Simulation summary

| Formula | Space group | System | Functional | Remark | Result |
|---|---|---|---|---|---|
| Nd2O2(O2) | C2/m | - | HSE06 hybrid DFT | 4f levels left out | theoretical minimum direct band gap 5.49 eV; theoretical electronic band gap Eg with SOC included 5.27 eV |
| alpha-boron oxide | - | - | AMSET (on r2SCAN's bands) | - | μn (photodiode) 12.7 cm² V⁻¹ s⁻¹; hole drift mobility in the photodiode 3.1 cm² V⁻¹ s⁻¹ |
| scandium indium sulfide (ScInS3) | #70 | temperature: 300 | HSE06 hybrid DFT | - | lattice thermal conductivity along the c axis at 300 K (BTE, HSE06) 1.27 W m⁻¹ K⁻¹ |
| zinc beryllium telluride (ZnBe3Te4) | #121 | temperature: 600, bands: hse06, carriers: electrons, doping: 19 | phonons at Γ and the response to a field (r2SCAN+rVV10) | - | low-frequency dielectric constant used as input to AMSET 8.8; effective POP energy 40 meV |